- CsNp(PO4)2 (P-3): r2SCAN+U site moments (Np) 1.87 μB